{"formula": "(100) YFeGe surface", "sg": "I4/mmm", "case": "6.0 Å film", "xc": "DFT (r2SCAN)", "total magnetic moment per atom [μB per atom]": 0.6}
{"formula": "HgFeC4N4S4", "sg": "I-4", "case": "B substituting for C, 25% B", "xc": "DFT (r2SCAN)", "net spin magnetic moment per cell [Bohr magnetons]": 5, "largest single-site spin moment (m_max) [Bohr magnetons]": 3.638}
{"formula": "Ca2MnI6", "sg": "R-3", "case": "2D sheet, 1 layer", "xc": "rVV10", "total magnetic moment per atom [μB per atom]": 0.6}
{"formula": "VAlO3", "sg": "P21/m", "xc": "SCAN+rVV10", "remark": "not the ground state; doubtful: it includes the strain energy of another functional's geometry", "ΔE_f [eV atom⁻¹]": -3.0}